Simulation summary

Calculations on an In atom (with a share of the trapped electrons; neighbours O at 2.12, 2.16, 2.21, 2.35 and 2.63 Å; nearest metal In at 3.11 Å; 2.0 Å from the defect) at an O vacancy (charge 0; the missing O was bonded to 4 In; nearest metals In at 2.0 Å, In at 2.0 Å, In at 2.4 Å, In at 2.7 Å and In at 4.0 Å) in amorphous In2O3 with HSE06 ΔSCF on r2SCAN geometries (remark: not checked against measurements; a learned potential made the glass; it may ionize in a larger cell) yield a core-level In 3d binding-energy shift (relative to its element's mean in the defect-free film) of -0.46 eV. Calculations on an In atom (with a share of the trapped electrons; neighbours O at 2.12, 2.13, 2.14 and 2.34 Å; nearest metal In at 3.00 Å; 1.79 Å from the defect) at an O vacancy (charge 0; the missing O was bonded to 3 In; nearest metals In at 1.8 Å, In at 2.2 Å, In at 2.3 Å, In at 2.8 Å and Ga at 3.8 Å) in amorphous In-Ga-O with In:Ga = 3:1 with r2SCAN ΔSCF (remark: not checked against measurements; a learned potential made the glass) yield a core-level In 3d binding-energy shift (relative to its element's mean in the defect-free film) of -0.23 eV.